Computed values

- tetragonal Ag2GeP2 in No. 122, free carriers (electrons): r²SCAN + SOC (remark: The undoped crystal's own electrons and holes change the coefficient by 10 μV/K or more up to 10¹⁹ per cm³ at 300 K, up to 10¹⁹ at 600 K and up to 10²⁰ at 900 K, and the second set's often at heavier doping and lower temperature too. Those values hang on the overlap, and on giving electrons and holes the same relaxation time. r2SCAN can close a real gap. HSE06 gives these bands a gap of 0.19 eV) Seebeck coefficient at 300 K (doping 1e+18 per cm³) -10 μV/K, Seebeck coefficient at 300 K (doping 1e+19 per cm³) -67 μV/K, Seebeck coefficient at 300 K (doping 1e+20 per cm³) -38 μV/K
- monoclinic Sr2ZnPN in No. 11: HSE06 + SOC undoped Seebeck coefficient (900 K) 416 μV/K
- rhombohedral Zn2Ga2O5 in No. 160, free carriers (electrons): r²SCAN + SOC highest power factor over relaxation time (300 K) 2.0 ×10¹⁰ W/(m K² s), highest power factor over relaxation time (600 K) 5.4 ×10¹⁰ W/(m K² s), highest power factor over relaxation time (900 K) 9.8 ×10¹⁰ W/(m K² s)
- tetragonal BaLa2MnSe5 in No. 140, calculated at 300 K: r²SCAN+rVV10 frequency below which heat is carried (50%) 36 cm-1, frequency below which heat is carried (90%) 112 cm-1
- triclinic MgSb2F12 in No. 2: r²SCAN+rVV10 rms displacement along one axis at 0 K (Mg) 0.053 Å, rms displacement along one axis at 0 K (Sb) 0.036 Å, rms displacement along one axis at 0 K (F) 0.065 Å
- tetragonal Zr2NiRuSb2 in No. 122: HSE06 + SOC undoped carriers of each sign (600 K) 2.3e+16 per cm³, undoped carriers of each sign (900 K) 8.4e+17 per cm³
- tetragonal Pt5AlP in No. 123: r²SCAN + SOC (remark: The undoped crystal's own electrons and holes change the coefficient by 10 μV/K or more up to 10²⁰ per cm³ at 300 K, up to 10²¹ at 600 K and up to 10²¹ at 900 K, and the second set's often at heavier doping and lower temperature too. Those values, of which some even have their sign reversed, hang on the overlap, and on giving electrons and holes the same relaxation time. r2SCAN can close a real gap. HSE06 gives these bands no gap) undoped carriers of each sign (300 K) 1.3e+21 per cm³, undoped carriers of each sign (600 K) 1.4e+21 per cm³, undoped carriers of each sign (900 K) 1.5e+21 per cm³
- Sn3O4 in Pbam: r2SCAN meta-GGA rms displacement along one axis at 298 K (Sn) 0.094 Å, rms displacement along one axis at 298 K (O) 0.101 Å